First-principles data

Compound; Space group; Theory; Result; lab value
La3Al; P4/mmm; DFT-PBE; ΔH_f -0.16 eV per atom; -
K3LaBi2; Ibam; DFT-r2SCAN; ΔH_f -0.71 eV per atom; -
Li5AsS4Br2; Amm2; DFT-HSE06; magnetic moment 0.00 μB per atom; -
SrSnS2; P21/c; DFT-r2SCAN; ε_elec from r2SCAN 7.54; -
AgCuF6; P312; DFT-r2SCAN; "calculated density 5.00 g/cm^3; atomisation energy per atom 2.91 eV per atom"; -
YH2Br; P21/m; r2SCAN+rVV10; ΔH_f -1.18 eV per atom; -
Co5Ni3B7; Imm2; DFT-r2SCAN; "max. atomic moment 0.96 μ_B; μ_0M 0.00 T; absolute value of the spin polarization at E_F 0.0 %; energy of the lowest non-ferromagnetic order relative to the ferromagnetic state -9 meV per magnetic atom"; -
Lu2HgF8; C2/m; DFT-PBEsol; ΔH_f -3.27 eV per atom; -
Mn6SiBC2; Amm2; DFT-r2SCAN; "calculated density 6.37 g/cm^3; decomposition energy ΔE_d (compound minus competing phases) 36 meV per atom; atomisation energy per atom 4.74 eV per atom; density of states at the Fermi level 0.30 per eV per atom"; -
Zr2SnSi3O12; I41/amd; DFT-r2SCAN; "calculated density 4.91 g/cm^3; decomposition energy ΔE_d (compound minus competing phases) 49 meV per atom; atomisation energy per atom 6.53 eV per atom"; -
ScHfTi; P-6m2; DFT-PBE; cell volume per atom 20.9 Å3/atom; -
KBiF4; P21/m; DFT-r2SCAN; ΔH_f -2.77 eV per atom; -
Cs3PS4; I-43m; DFT-HSE06; calculated E_gap 3.78 eV; -
LiAg5I6; P3m1; r2SCAN+rVV10; "calculated density 5.65 g/cm^3; decomposition energy ΔE_d (compound minus competing phases) 12 meV per atom; atomisation energy per atom 2.62 eV per atom"; -
LiMnF4; R3; r2SCAN+U; "max. atomic moment 3.21 μ_B; μ_0M 0.00 T; energy of the lowest non-ferromagnetic order relative to the ferromagnetic state -3 meV per magnetic atom"; -
LaAu2ZnGe; I4mm; DFT-r2SCAN; compression modulus 99 GPa; -
Mn4O5; I4/m; DFT-r2SCAN; magnetic moment 0.00 μB per atom; -
Ra2PbO4; Pnma; DFT-r2SCAN; ΔH_f -2.01 eV per atom; -
HgAu2S2; P21; r2SCAN+rVV10; cell volume per atom 22.4 Å3/atom; -
PtBr4; C2/c; r2SCAN+rVV10; "calculated density 6.14 g/cm^3; decomposition energy ΔE_d (compound minus competing phases) 17 meV per atom; atomisation energy per atom 2.71 eV per atom"; PtBr4 (Pbca): cohesive energy = 2.43 eV per atom (heats of formation)
LiGaSe2; Pna21; HISS; "calculated bandgap energy E_g from HISS 3.68 eV; calculated difference between the lowest direct and fundamental band gaps (E_dir − E_g) in HISS 0.00 eV"; band gap = 3.65 eV (single crystal, 298 K)
NiTcF6; P21/c; r2SCAN+U; "max. atomic moment 1.74 μ_B; μ_0M 0.11 T; energy of the lowest non-ferromagnetic order relative to the ferromagnetic state -19 meV per magnetic atom"; -
ThIn; P213; DFT-PBEsol; "calculated density 10.04 g/cm^3; density of states at the Fermi level 1.38 per eV per atom"; -
KIr4As3; P4/mmm; DFT-r2SCAN; cell volume per atom 19.2 Å3/atom; -